Calculated properties

## reaction CH3OH* → CH3* + OH* on Ru(10-15) precovered with 1.8 (Cp) per nm², in-plane cell area 1.69 nm²
rev-vdW-DF2 results
remark: this method missed its lab check on clean surfaces' barriers
activation barrier from the adsorbed reactant: 1.44 eV
reverse activation barrier from the separately adsorbed products: 3.12 eV
energy of the transition state relative to the gas-phase reactant: 0.62 eV

## surface reaction CHCHCCHCHCHCC_ads → CHCHCCCHCHCC_ads + H_ads on single-crystal Rh(100)
optB88-vdW//rev-vdW-DF2 results
remark: the same calculation in rev-vdW-DF2 missed its lab check; a much lower path may exist
activation barrier from the adsorbed reactant: 1.19 eV